Computed values

formula & symmetry & system & method & remark & result \\
\hline
rhombohedral AlF3 & - & substitutional Ru on the Al site (Ru_Al) & DD-RSH-CAM & - & nearest-neighbor Ru-F distance (charge state -1) 2.01 Å; off-center distance of the Ru dopant, charge state -1 0.01 Å; nearest-neighbor Ru-F distance (charge state -2) 2.23 Å; off-center distance of the Ru dopant, charge state -2 0.00 Å \\
CaF2 & Fm-3m & Ru on Ca's site & DD-RSH-CAM & this charge state isn't settled & nearest-neighbor Ru-F distance (charge state +4) 1.86 Å; off-center distance of the Ru dopant, charge state +4 0.02 Å; nearest-neighbor Ru-F distance (charge state +3) 1.94 Å; off-center distance of the Ru dopant, charge state +3 0.00 Å; nearest-neighbor Ru-F distance (charge state +2) 2.01 Å; off-center distance of the Ru dopant, charge state +2 0.00 Å \\